Hf₂PtCu (space group P2₁/m) was studied in r²SCAN, where its interband ε_2 at 3 eV equals 9.1 and its interband ε_2 at 5 eV equals 10.
Within r²SCAN, Mg3HfZn4 (space group I4/mmm) is found to have an interband ε_2 at 3 eV of 20 and an interband ε_2 at 5 eV of 4.6.
Mn8Ru (space group I4/mmm) was studied in r²SCAN, where its interband ε_2 at 0.5 eV equals 41, its interband ε_2 at 0.75 eV equals 33, its interband ε_2 at 1 eV equals 43, its interband ε_2 at 1.25 eV equals 40, its interband ε_2 at 1.5 eV equals 32 and its interband ε_2 at 2 eV equals 27.
Ca5Pd2Au (space group I4/mcm) was studied in r²SCAN, where its interband ε_2 at 0.5 eV equals 75, its interband ε_2 at 0.75 eV equals 41, its interband ε_2 at 1 eV equals 29, its interband ε_2 at 1.25 eV equals 22, its interband ε_2 at 1.5 eV equals 18 and its interband ε_2 at 2 eV equals 11.